First-principles data

| Crystal | Space group | measured | Theory | Result |
|---|---|---|---|---|
| Li3Y13O10N6 | #166 | - | r²SCAN | D_calc 5.46 g/cm³; energy above the convex hull of competing phases 101 meV per atom; cohesive energy of the solid 6.27 eV/atom; N(E_F) 0.12 per eV per atom |
| SeO2 | P21 | SeO2 (selenolite, tetragonal, P42/mbc): density 4.161 g/cm³ (299 K, X-ray diffraction) | r2SCAN+rVV10 | D_calc 4.15 g/cm³; energy above the convex hull of competing phases 51 meV per atom; cohesive energy of the solid 3.50 eV/atom |
| CsSbH | C2/m | - | r2SCAN+rVV10 | D_calc 3.50 g/cm³; energy above the convex hull of competing phases 121 meV per atom; cohesive energy of the solid 2.26 eV/atom |
| Ca2Cu9Au | #25 | - | r²SCAN | D_calc 7.66 g/cm³; cohesive energy of the solid 3.72 eV/atom; N(E_F) 0.344 per eV per atom |
| dysprosium oxymolybdate (Dy2MoO6) | #15 | - | r2SCAN+U | D_calc 7.53 g/cm³; energy above the convex hull of competing phases -45 meV per atom |
| Mg4SiAs | Cmmm | - | r²SCAN | D_calc 2.27 g/cm³; energy above the convex hull of competing phases 254 meV per atom; cohesive energy of the solid 2.58 eV/atom; N(E_F) 0.33 per eV per atom |
| Rb4Cu2HgO4 | #12 | - | r2SCAN+U | D_calc 4.87 g/cm³ |
| RuAl6Ge2 | #189 | - | r²SCAN | D_calc 4.59 g/cm³; energy above the convex hull of competing phases 91 meV per atom; cohesive energy of the solid 4.13 eV/atom; N(E_F) 0.25 per eV per atom |
| La3Rh6Sb5 | #59 | - | r²SCAN | D_calc 8.93 g/cm³; energy above the convex hull of competing phases 3 meV per atom; cohesive energy of the solid 5.01 eV/atom; N(E_F) 0.58 per eV per atom |
| W3Si2O13 | #157 | - | r2SCAN+U | D_calc 5.25 g/cm³; energy above the convex hull of competing phases 24 meV per atom |
| KNiGa4As2 | #166 | - | GGA-PBEsol | D_calc 5.41 g/cm³; energy above the convex hull of competing phases 19 meV per atom; N(E_F) 0.12 per eV per atom |
| AgZnSbTe4 | #82 | - | r²SCAN | D_calc 5.60 g/cm³; energy above the convex hull of competing phases 93 meV per atom; cohesive energy of the solid 2.42 eV/atom |
| Be2SiTe4 | #82 | - | r2SCAN+rVV10 | D_calc 5.09 g/cm³; energy above the convex hull of competing phases 40 meV per atom; cohesive energy of the solid 3.49 eV/atom |
| In3GaS4 | P21/m | - | r2SCAN+rVV10 | D_calc 4.89 g/cm³; energy above the convex hull of competing phases 24 meV per atom; cohesive energy of the solid 3.61 eV/atom |
| CrGeS3 | R-3 | - | r2SCAN+rVV10 | D_calc 3.79 g/cm³; energy above the convex hull of competing phases 30 meV per atom; cohesive energy of the solid 4.07 eV/atom |
| Ti6Si2B | #189 | - | r²SCAN | D_calc 4.48 g/cm³; energy above the convex hull of competing phases -21 meV per atom; cohesive energy of the solid 5.53 eV/atom; N(E_F) 0.51 per eV per atom |
| Ge2Bi2Po3Te2 | P-3m1 | - | r2SCAN+D4 | D_calc 8.16 g/cm³; energy above the convex hull of competing phases 76 meV per atom |
| MoOs3Al2 | #164 | - | r2SCAN+rVV10 | D_calc 14.27 g/cm³; energy above the convex hull of competing phases 19 meV per atom; cohesive energy of the solid 6.87 eV/atom; N(E_F) 0.171 per eV per atom |
| Ca2LuInSe4 | #65 | - | r²SCAN | D_calc 5.29 g/cm³; energy above the convex hull of competing phases 51 meV per atom; cohesive energy of the solid 4.48 eV/atom |
| Cs2PbSnBi2 | #62 | - | r²SCAN | D_calc 5.56 g/cm³; cohesive energy of the solid 2.37 eV/atom |
| BiSbSeS3 | #12 | - | r2SCAN+rVV10 | D_calc 5.63 g/cm³; energy above the convex hull of competing phases 28 meV per atom; cohesive energy of the solid 3.17 eV/atom |
| cubic aluminum antimonide | - | density 4.3 g/cm³ (zincblende, 300 K), cohesive energy 3.47 eV per atom | r2SCAN+rVV10 | D_calc 4.23 g/cm³; energy above the convex hull of competing phases -238 meV per atom; cohesive energy of the solid 3.51 eV/atom |
| Ti3W4C7 | R-3m | - | r²SCAN | D_calc 11.22 g/cm³; energy above the convex hull of competing phases -4 meV per atom; cohesive energy of the solid 7.64 eV/atom; N(E_F) 0.09 per eV per atom |
| Ba3LaV4O12 | #229 | - | r²SCAN | D_calc 6.50 g/cm³; energy above the convex hull of competing phases 38 meV per atom; cohesive energy of the solid 6.20 eV/atom; N(E_F) 0.27 per eV per atom |
| Sc2Ti3O9 | #36 | - | r²SCAN | D_calc 3.72 g/cm³; energy above the convex hull of competing phases 21 meV per atom; cohesive energy of the solid 6.90 eV/atom |
| Sr9Y2O12 | #164 | - | r2SCAN+rVV10 | D_calc 5.16 g/cm³; energy above the convex hull of competing phases 14 meV per atom; cohesive energy of the solid 5.85 eV/atom |
| SmMnB4 | #65 | - | r²SCAN | D_calc 6.75 g/cm³; N(E_F) 0.179 per eV per atom |
| Ru3OsSi4 | R-3m | - | r²SCAN | D_calc 10.10 g/cm³; energy above the convex hull of competing phases 20 meV per atom; cohesive energy of the solid 6.28 eV/atom; N(E_F) 0.12 per eV per atom |
| Ti4OsIr6Al4 | #215 | - | r²SCAN | D_calc 12.34 g/cm³; cohesive energy of the solid 6.57 eV/atom; N(E_F) 0.248 per eV per atom |
| cadmium titanate (CdTiO3) | #161 | CdTiO3 (orthorhombic, Pnma): density 6.5 g/cm³ (298 K) | r²SCAN | D_calc 6.12 g/cm³; energy above the convex hull of competing phases 30 meV per atom; cohesive energy of the solid 5.37 eV/atom |
| PdAl2 | Fm-3m | - | LDA | D_calc 5.35 g/cm³; N(E_F) 0.38 per eV per atom |
| Ca2TiSn2O8 | #12 | - | r2SCAN+rVV10 | D_calc 4.79 g/cm³; cohesive energy of the solid 5.72 eV/atom |